formula & symmetry & method & remark & ΔE_f [eV atom⁻¹] & measured \\
\hline
monoclinic Cu4Fe2SiGeS8 & #6 & BEEF-vdW & doubtful: it includes the strain energy of another functional's geometry & -0.42 & - \\
GaAl2Sb3 & Imm2 & PET-OMat-S (machine-learned potential) & - & -0.14 & - \\
monoclinic Sc2InYN4 & #12 & DFT-PBEsol & - & -1.44 & - \\
cubic ZnRh2O4 & #227 & DFT-PBEsol & - & -0.97 & - \\
rhombohedral ordered Rb2S0.5Te0.5 & #166 & DFT (LDA) & doubtful: it includes the strain energy of another functional's geometry & -1.05 & - \\
BaB2C2 & I4/mcm & DFT-PBEsol & - & -0.24 & - \\
monoclinic Sn2TeS2 & #12 & r²SCAN+rVV10 & - & -0.41 & - \\
tetragonal ordered AgIn0.5Ga0.5 & #123 & DFT-PBEsol & - & 0.01 & - \\
tetragonal InGaAl2Sb4 & #111 & PET-OMat-S+D3(BJ) (machine-learned potential) & - & -0.05 & - \\
tetragonal CdSnGe2As4 & #82 & DFT (r2SCAN) & - & 0.03 & - \\
rhombohedral Ga3AlBP5 & #160 & PET-MAD-S 1.6 (machine-learned potential) & - & -0.40 & - \\
rhombohedral Mg2Mn2S3Se & #160 & DFT (r2SCAN) & not the ground state & -1.33 & - \\
Pt5Pd & Cmmm & DFT (r2SCAN) & - & -0.02 & - \\
monoclinic SnBr2I2 & #15 & DFT (LDA) & - & -0.82 & - \\
tetragonal ZnAt2 & #122 & PBEsol+SOC & doubtful: it includes the strain energy of another functional's geometry & -0.25 & - \\
ZnInGaSe2STe & P1 & WC & - & -0.54 & - \\
monoclinic PtTeI2 & #11 & r²SCAN+rVV10+SOC & - & -0.43 & - \\
monoclinic GaAl3N3As & #8 & DFT-PBEsol & - & -0.67 & - \\
trigonal La2Au2SbP & #156 & revTPSS & doubtful: it includes the strain energy of another functional's geometry & -0.91 & - \\
orthorhombic Cu2SbTe & #38 & rev-vdW-DF2 & - & 0.09 & - \\
monoclinic Ti2TaMoNb2C6 & #5 & rMS-RPBEl & - & -0.62 & - \\
trigonal Cs6OTe2 & #164 & DFT (r2SCAN) & - & -1.24 & - \\
orthorhombic SrCa2MgO4 & #65 & DFT (r2SCAN) & - & -2.98 & - \\
orthorhombic HfZrTi2Ta4Ge4 & #38 & hybrid DFT (HSE06) & - & -0.61 & - \\
rhombohedral Zn4SSe2Te & #160 & DFT-PBEsol & - & -0.60 & - \\
monoclinic Mg2CoZn2Cu & #12 & RPA@r²SCAN & - & -0.13 & - \\
tetragonal Rb2SrMgSb2 & #115 & DFT-PBEsol & - & -0.65 & - \\
tetragonal CaMoO4 & #125 & optB86b-vdW & - & -2.75 & CaMoO4 (tetragonal, I41/a): formation enthalpy = -1546 kJ/mol, or -2.6705 eV/atom (298 K) \\
Zr3NbCN3 & Amm2 & DFT (r2SCAN) & - & -1.57 & - \\
monoclinic MgIn2S2Te2 & #5 & DFT (r2SCAN) & - & -0.81 & - \\
trigonal MoTaCN & #157 & LAK & - & -0.57 & - \\
PbHfO3 & P21/m & TPSS & - & -2.58 & - \\